Calculated properties

* niobium diboride (NbB₂) (P6/mmm, #191), vacancy-assisted scandium migration, on Nb's site, paired with a vacancy of Nb: r2SCAN Bader charge on Sc at the saddle point 1.55 e, Sc magnetic moment at the saddle point 0 Bohr magnetons, relaxation volume ΔV_rel at the transition state 3.8 Å³, d_min(Sc-B) at the TS 2.42 Å, d_min(Sc-Nb) at the TS 3.08 Å
* ordered Hf₀.₅Zr₀.₅O₂ (Pc, #7), scandium on the hafnium site complexed with silicon on the hafnium site, polar orthorhombic phase, Hf and Zr in alternate (001) planes, charge -1, atom: Sc with 6 O at 2.06 to 2.23 Å, part of the defect: r2SCAN QTAIM atomic charge of Sc in the ground state 2.10 e
* wurtzite GaN (P63mc), Sc on Ga's site next to Sc on Ga's site, charge 0, atom: Sc with 4 N at 2.05 to 2.07 Å, part of the defect: r2SCAN QTAIM atomic charge of Sc in the ground state 1.86 e
* monoclinic HfO2 (P21/c), Sc on Hf's site next to interstitial Cu, charge 0, atom: Sc with 7 O at 2.06 to 2.40 Å and 1 Cu at 2.44 Å, part of the defect: r2SCAN QTAIM atomic charge of Sc in the ground state 2.05 e
* interstitial Sc atom in amorphous hydrogenated silicon nitride, a-SiN:H, containing 20 at.% H, charge 0, mean over cells' lowest sites: r2SCAN (remark: the glass is a bond-switching model; the guest binds to a flaw of the glass in some cells) Bader effective charge of Sc, positive for electron loss 1.67 e, total spin magnetic moment 1 Bohr magnetons
* individual Sc atom on a free-standing 1H-MoSe₂ monolayer in which O occupies one Se site of the upper Se plane, where it lands from above: r2SCAN+rVV10 Bader effective charge of Sc, positive for electron loss 1.62 e, Hirshfeld moment on Sc 0.14 Bohr magnetons, total spin magnetic moment 1 Bohr magnetons, closest Sc–O distance 2.00 Å, closest Sc–Se distance 2.48 Å, closest Sc–Mo distance 2.75 Å